When As1 Ba1 H1 in R3m, #160 is calculated with r2SCAN, the enthalpy of formation is -0.91 eV/atom.
We ran r2SCAN+SOC on Ge1 Sn3 V4 in P4̄3m, #215 (remark: not the ground state) and found that its electronic DOS in a window of about ±0.2 eV centered on the Fermi energy is 1.960 states/eV per atom, its maximum local spin moment is 2.520 μB and its maximum absolute m_orb over all atomic sites is 0.094 μB.